Calculated properties

We ran r2SCAN+U on VSiO3 (C2/c) (at 600 K) and found that its lattice thermal conductivity is 9.3 W/(m K), its isotopically pure lattice thermal conductivity is 9.3 W/(m K), its lattice thermal conductivity in 100 nm grains is 6.5 W/(m K), its lattice thermal diffusivity is 2.7 mm²/s, its isochoric heat capacity is 3.44 MJ/(m³ K) and its heat capacity weighted anharmonic linewidth percent of frequency is 1.7. When SrCaS<sub>2</sub> (strontium calcium sulfide) (#129) (T/K = 600) is calculated with r2SCAN+rVV10, the lattice thermal conductivity is 4.7 W/(m K), the isotopically pure lattice thermal conductivity is 4.8 W/(m K), the lattice thermal conductivity in 100 nm grains is 3.2 W/(m K), the lattice thermal diffusivity is 2.9 mm²/s, the isochoric heat capacity is 1.62 MJ/(m³ K) and the heat capacity weighted anharmonic linewidth percent of frequency is 2.8. When Pr4O4Se3 (Amm2) (at 600 K) is calculated with DFT-r2SCAN, the lattice thermal conductivity is 2.6 W/(m K), the isotopically pure lattice thermal conductivity is 2.6 W/(m K), the lattice thermal conductivity in 100 nm grains is 2.1 W/(m K), the lattice thermal diffusivity is 1.3 mm²/s, the isochoric heat capacity is 1.94 MJ/(m³ K) and the heat capacity weighted anharmonic linewidth percent of frequency is 3.2. We ran r2SCAN+rVV10 on KHo<sub>2</sub>CuSe<sub>4</sub> (potassium holmium copper selenide) (#63) (T/K = 600) and found that its lattice thermal conductivity (a) is 1.6 W/(m K), its lattice thermal conductivity (b) is 0.82 W/(m K) and its lattice thermal conductivity (c) is 0.91 W/(m K). When Ca<sub>6</sub>ZrO<sub>8</sub> (calcium zirconium oxide) (#225) (T/K = 300) is calculated with DFT-r2SCAN, the lattice thermal conductivity is 7.5 W/(m K), the isotopically pure lattice thermal conductivity is 7.6 W/(m K), the lattice thermal conductivity in 100 nm grains is 4.6 W/(m K), the lattice thermal diffusivity is 3.2 mm²/s, the isochoric heat capacity is 2.35 MJ/(m³ K) and the heat capacity weighted anharmonic linewidth percent of frequency is 1.9. We ran r2SCAN+U on trilayer nickelate La438 (T/K = 300) and found that its lattice thermal conductivity (a) is 5.8 W/(m K), its lattice thermal conductivity (b) is 5.8 W/(m K) and its lattice thermal conductivity (c) is 3.1 W/(m K). When BaFeRhO<sub>6</sub> (barium iron rhodium oxide) (#149) (T/K = 300) is calculated with r2SCAN+U, the lattice thermal conductivity is 5.7 W/(m K), the isotopically pure lattice thermal conductivity is 5.7 W/(m K), the lattice thermal conductivity in 100 nm grains is 4.4 W/(m K), the lattice thermal diffusivity is 2.5 mm²/s, the isochoric heat capacity is 2.25 MJ/(m³ K) and the heat capacity weighted anharmonic linewidth percent of frequency is 1.5. We ran DFT-r2SCAN on CuZnP<sub>2</sub>O<sub>7</sub> (#2) (T/K = 600) and found that its lattice thermal conductivity is 2.5 W/(m K), its isotopically pure lattice thermal conductivity is 2.5 W/(m K), its lattice thermal conductivity in 100 nm grains is 2.1 W/(m K), its lattice thermal diffusivity is 0.78 mm²/s, its isochoric heat capacity is 3.20 MJ/(m³ K) and its heat capacity weighted anharmonic linewidth percent of frequency is 4.3.